Simulation summary

## Sn3Ge7 [R3m], +0.75% biaxial strain in the (0001) plane
PBEsol results
mean density of states in a window of roughly ±0.2 eV centred on E_F: 0.105 states/eV per atom
strain energy per atom: 1.249 meV atom⁻¹
half-trace of the in-plane stress tensor (compression negative): 0.835 GPa

## ordered In₀.₂₅Ga₀.₇₅N [Cm], biaxially strained by -3% in the (100) plane
PBE results
strain energy per atom: 25.38 meV atom⁻¹
half-trace of the in-plane stress tensor (compression negative): -10.98 GPa

## ordered Mg₀.₄Cd₀.₆S₀.₈Se₀.₂ [Imm2]
PET-OMat-S (machine-learned potential) results
E_form: -0.8 eV/atom

## Mo (molybdenum), initial structure: BCC
PBE results
calculated band gap: 0.0 eV
lab value: band gap = 0 eV (a metal, no gap)

## CoCu₂Ag [P2/m]
EAM (force field) results
lowest zone-center optical phonon frequency (negative if imaginary): 50.78 1/cm

## CoNiGeSi [Pmn2₁], with the lattice vectors of PdNiGeSi
LDA results
mean NN distance: 2.337 Å
mean bond length between the Co site and its 10 nearest neighbours: 2.591 Å

## Y₂C₂N₄O [C2/c], ε_biax = +1% in the (001) plane, all other strains zero
MACE-MPA-0 (machine-learned potential) results
strain energy per atom: 2.353 meV atom⁻¹
half-trace of the in-plane stress tensor (compression negative): 2.938 GPa

## ordered ZrTe₁.₅Se₀.₅, 2D sheet
PET-OMAD-S (machine-learned potential) results
E_form: -1.0 eV/atom